Computed values

Crystal, Space group, Case, Theory, Remark, Surface energy per unit area [J/m²]
NaCl-type gallium telluride(110) surface, -, slab thickness = 8.2 Å, MACE-MPA-0 (machine-learned potential), -, 0.2
ScNiC2, P4/nmm, "(100) surface, 5.0 Å film", SG4, doubtful: it includes the strain energy of another functional's geometry, 2.3
MnRh5In4(101) surface, No. 123, slab thickness = 6.2 Å, PBEsol, -, 2.1
U2Ir2Sn(100) surface, No. 127, slab thickness = 7.6 Å, LDA, doubtful: it includes the strain energy of another functional's geometry, 2.1
VNi, P4/mmm, "(110) surface, 8.8 Å film", PBEsol, -, 3.0
SrMn2F6(10-11) surface, No. 162, slab thickness = 14.0 Å, r²SCAN+rVV10, doubtful: it includes the strain energy of another functional's geometry, 0.6
Fe5Pt5Pd2, C2/m, "(100) surface, 6.0 Å film", SevenNet-0 (machine-learned potential), -, 1.8
Mg4Co(001) surface, No. 15, slab thickness = 11.7 Å, PBEsol, -, 0.9
HfPd6Zn5, Cmmm, "(010) surface, 12.0 Å film", HSE12, doubtful: it includes the strain energy of another functional's geometry, 1.4
SrCuGaSi2(100) surface, No. 119, slab thickness = 8.5 Å, r²SCAN+SOC, doubtful: it includes the strain energy of another functional's geometry, 0.8
NbSn(001) surface, No. 63, slab thickness = 17.7 Å, optB88-vdW, doubtful: it includes the strain energy of another functional's geometry, 1.8
Ag2CdGeSe3Te(010) surface, No. 8, slab thickness = 4.2 Å, GAM, doubtful: it includes the strain energy of another functional's geometry, 0.3
zinc tantalate (ZnTa2O6), No. 44, "(100) face, slab thickness = 11.3 Å", r2SCAN, -, 1.1
MgZn3O4, P21/m, "(010) surface, 6.0 Å film", MACE-MPA-0+D3(BJ) (machine-learned potential), -, 1.9
YScAs(100) surface, No. 129, slab thickness = 12.2 Å, PET-MAD-S 1.6 (machine-learned potential), -, 1.2
ordered Cs0.5Rb0.5InO(010) surface, No. 8, slab thickness = 3.6 Å, r2SCAN, "doubtful: the cells may differ in a second way, such as a distortion that only some of them made, so their differences needn't come from the stated change", 0.2
Y3Co2Sn3(010) surface, No. 12, slab thickness = 10.8 Å, HSE12s, doubtful: it includes the strain energy of another functional's geometry, 1.6
LaAuSn, P63mc, "(11-20) surface, 7.1 Å film", PBEsol, -, 1.2
Ta2Ru3(110) surface, No. 139, slab thickness = 4.5 Å, PET-MAD-S 1.6 (machine-learned potential), -, 2.5
SnHg3Se4(010) surface, No. 31, slab thickness = 15.0 Å, HSE06, -, 0.0
Co2Ag(10-11) surface, No. 164, slab thickness = 8.9 Å, PBEsol, -, 1.5
InGa4As4Sb, Imm2, "(100) surface, 8.3 Å film", PET-OMAD-S (machine-learned potential), -, 0.6
KInSbH(11-20) surface, No. 160, slab thickness = 13.6 Å, r2SCAN, -, 0.4
V3PO7(11-20) surface, No. 160, slab thickness = 4.0 Å, SevenNet-l3i5 (machine-learned potential), -, 1.4
α-uranium trioxide(10-10) surface, No. 164, slab thickness = 13.0 Å, SevenNet-0 (machine-learned potential), -, 0.4
Sc5Bi4Se(001) surface, No. 139, slab thickness = 14.6 Å, MACE-MPA-0 (machine-learned potential), -, 0.5
Nb5In2, C2/m, "(100) surface, 5.0 Å film", PET-OMAD-S (machine-learned potential), -, 2.0
Ti2Co2Pd(100) surface, No. 127, slab thickness = 6.7 Å, EAM (force field), -, 1.6
scheelite-type barium molybdate(001) surface, No. 88, slab thickness = 6.3 Å, HSE06, -, 0.3
MgSc2MnO6(11-20) surface, No. 148, slab thickness = 10.5 Å, r2SCAN, -, 1.4
Y5PdAl4(110) surface, No. 123, slab thickness = 5.0 Å, vdW-DF2, doubtful: it includes the strain energy of another functional's geometry, 0.9
NbNi2(10-10) surface, No. 194, slab thickness = 4.1 Å, HSE03, doubtful: it includes the strain energy of another functional's geometry, 2.2